compound & space group & case & functional & result \\
\hline
Bi$_{2}$Ge$_{3}$O$_{9}$ & P6$_{3}$/m & +1.5% biaxial strain in the (0001) plane, other dimensions held & GGA-PBEsol & theoretical smallest direct gap 2.979 eV \\
Co2PtNi & Amm2 & - & EAM (force field) & polycrystalline shear modulus in the Voigt-Reuss-Hill approximation 58.49 GPa; Hill-averaged Young's modulus 160.5 GPa; Poisson's ratio ν$_{H}$ in the Hill approximation 0.372; longitudinal sound speed in the polycrystalline material 4.648 km/s; S-wave velocity of the polycrystalline material 2.100 km/s; Debye temperature from elastic wave velocities 311.2 K \\